Simulation summary

We ran r2SCAN with spin-orbit coupling on LaPtGe (I4₁md, no. 109) and found that its average spin splitting at the Fermi level (r2SCAN) is 144 meV.